With DFT-PBEsol, we obtain for ScAl3O6 (space group R3) a cell parameter a of 4.918 Å, a unit-cell edge length c of 13.22 Å, a crystallographic density Dx of 3.992 g/cm³, a mean distance to the closest neighbouring atom of 1.887 Å, a minimum distance from Al to its nearest neighbors of 1.861 Å and a d_max from Al to its first coordination shell of 1.997 Å. With DFT-PBE, we obtain for rhombohedral KCrSe2 (space group R-3m, no. 166) (+1% (0001) biaxial strain) a cell parameter a of 3.898 Å, a unit-cell edge length c of 22.09 Å, a crystallographic density Dx of 4.267 g/cm³, a mean distance to the closest neighbouring atom of 2.770 Å, a minimum distance from Se to its nearest neighbors of 2.601 Å and a d_max from Se to its first coordination shell of 2.601 Å. As measured, unstrained KCrSe2 (R-3m) has a = 3.798 Å.